InGaZnO4 (P2/m), Hf on In's site next to a vacancy of Ga, Ga and Zn ordered in rows, charge -1, spin 1/2, on the In site with 6 O at a mean 2.19 Å, about C1 symmetry, nucleus: Ga with 5 O at 1.80 to 2.17 Å, 2.17 Å from the atom with the most spin by DD-PBE0 on HSE06 geometries (remark: the isotropic part lacks core polarization) => isotropic hf interaction constant a of ⁶⁹Ga -45.9 MHz, ⁶⁹Ga anisotropic hyperfine parameter b (A∥ = a + 2b) -0.84 MHz
Si40O40N18C10H14 model of amorphous SiOCN with 11 at.% hydrogen, reaction Si-C + H2O → Si-OH + H-C of one molecule with one Si-C bond, site-averaged over 3 representative bonds by rev-vdW-DF2 on r²SCAN+rVV10 geometries (remark: barely checked against measurements; the glass is a bond-switching model; probably about 0.2 eV too low, to judge by coupled cluster on molecules) => E_TS (vs. free gas + empty glass) 1.68 eV, activation energy relative to the molecule's lowest-energy state next to the bond 2.14 eV
metathesis reaction RhCl(CO)2(g) + SiH3N(CH3)2(g) → Rh(N(CH3)2)(CO)2(g) + SiH3Cl(g) by collision-limit rate theory on PW6B95-D3(BJ)//ωB97X-D3(BJ) (remark: not checked against measurements; no saddle was found, and the real rate may be far lower; the pair may be trapped as a complex) => log10 of the upper-bound bimolecular rate constant in cm³/(molecule·s) at 100 °C (high-pressure limit) -14.2, log10 of the upper-bound bimolecular rate constant in cm³/(molecule·s) at 200 °C (high-pressure limit) -13.4, log10 of the upper-bound bimolecular rate constant in cm³/(molecule·s) at 300 °C (high-pressure limit) -12.9, log10 of the upper-bound bimolecular rate constant in cm³/(molecule·s) at 400 °C (high-pressure limit) -12.5
amorphous In-Ga oxide (In:Ga = 1:2), Ga atom (bonded to 4 O; 3.79 Å from the defect) at interstitial H (charge -1; as H on metal; nearest metals In at 1.8 Å, In at 2.0 Å, Ga at 2.8 Å, In at 3.0 Å and In at 3.6 Å) by r²SCAN (remark: not checked against measurements; a learned potential made the glass; usually not the lowest form at this charge; includes a lasting rearrangement of the glass; without the cell's charged background, about 0.2 eV higher per unit of positive charge; with the core hole its sign may differ) => initial-state contribution to the Ga 1s binding energy shift from the average over Ga atoms in the defect-free film -0.25 eV, initial-state Ga 1s core-level binding energy shift relative to the same atom in the defect-free structure -0.19 eV
amorphous Al2O3 with 7.2 OH per nm², reaction O-H* + Ru(C6H6)(chd) → O-Ru(chd)(C6H6·H)* (Ru(C6H6)(chd) = (benzene)(1,3-cyclohexadiene)ruthenium), 1.11 nm² cell by ωB97M-V//r²SCAN+rVV10 (remark: r2SCAN+rVV10 missed its lab check on barriers; a lower path may exist; one patch of a glass that a learned potential made; the slab has a lower form) => transition-state energy referenced to the reactants at infinite separation 1.37 eV
CH3CH2CH3(a) → CH3CH2CH2(a) + H(a) on the Mo(111) facet by rev-vdW-DF2 (remark: this method missed its lab check) => activation energy from the adsorbed reactant 0.56 eV, transition-state level on the energy profile, with the gas-phase reactant as zero 0.15 eV
methylated a-SiO2 representing SiOCH, with surface densities of 2.8 nm⁻² for Si-CH3 and 1.4 nm⁻² for OH, tetrakis(dimethylamido)hafnium adsorbed on a full inhibitor layer of bis(dimethylamino)dimethylsilane (bound by SiMe2(NMe2)2 + H* → SiC4H12N* + C2H7N; 0.7 per nm²), cell footprint 1.45 nm² by HSE06-D3(BJ)//r²SCAN+rVV10 (remark: not checked against measurements; one patch of a glass that a learned potential made; the slab may have a lower form) => molecular adsorption energy (negative if bound) -0.94 eV
gas-phase dissociation 1-C4H8 → allyl + CH3, parent molecule: 1-butene, allyl: allyl radical by ωB97M-V//ωB97X-D3(BJ) (remark: not checked against measurements) => bond dissociation energy at 0 K 3.18 eV
fcc Rh(111)/B/fcc Rh(111) junction with 7.1 B atoms per nm², stack order from bottom to top, close-packed directions parallel, twin-related electrodes by r²SCAN (remark: an idealized interface) => Q_Bader/A of the B 2.1 e/nm²
aminated monoclinic HfO2(001) surface carrying 3.8 μ-NH2 and 3.8 μ-OH groups per nm², etch step *Hf + *OH + HF(g) → *Hf-F + H2O(g) (HF turning OH into H2O), simulation cell with a 1.06 nm² cross-section parallel to the surface by HSE06-D3(BJ)//r²SCAN+rVV10 (remark: not checked against measurements; the surface is metastable, as it has a lower form) => adsorption energy before reaction (negative if bound) -0.41 eV
rutile TiO2, (111) film clamped to the lattice of RuO2, space group Cm by LDA (remark: not checked against measurements; its symmetry isn't settled) => strain energy relative to the unstrained cell 31.3 meV per formula unit, avg. in-plane stress (tensile +, compressive −) -4.7 GPa, in-plane epitaxial strain applied through basal lattice constant a (positive for tension) -2.67 %, in-plane film strain due to the mismatch in c (positive if tensile) 5.42 %
monoclinic gallium oxide, defect pair of hydrogen at an interstitial site and a nitrogen-on-oxygen substitution, charge 0, at a 3-fold site of O, Cs symmetry, atom: the defect's H, with 1 N as neighbours by r²SCAN => on-site force constant along the stiffest axis (all other atoms fixed) 35.7 eV/Å², second-largest eigenvalue of the single-atom Hessian (all other atoms frozen) 5.32 eV/Å², smallest eigenvalue of the on-site force-constant matrix with all other atoms held fixed 5.06 eV/Å², harmonic zero-point energy difference (H minus D) 97 meV